Computed values

Formula, Symmetry, System, Theory, Remark, Isotropic ²⁹Si hyperfine coupling a [MHz], Axial ²⁹Si hyperfine coupling b (A∥ = a + 2b) [MHz]
3C-SiC, -, "Fe on the Si site (Fe(Si)), 3C polytype, charge +2, spin 1, about Td symmetry, nucleus: Si with 4 C at 1.88 to 1.89 Å, 4.37 Å from the atom with the most spin, mean of 6 alike", PBEsol on HSE06 geometries, may be spin-contaminated; the isotropic part lacks core polarization, -0.22, -0.18
diamond cubic Si, Fd3̄m, "vacancy neighboring a substitutional Te dopant (V(Si)–Te(Si)), charge 0, spin 1, about C3v symmetry, nucleus: Si with 4 Si at 2.35 to 2.37 Å, 2.37 Å from the atom with the most spin, mean of 6 alike", r2SCAN on HSE06 geometries, the ground state is unsure; the isotropic part lacks core polarization, -11.0, -2.26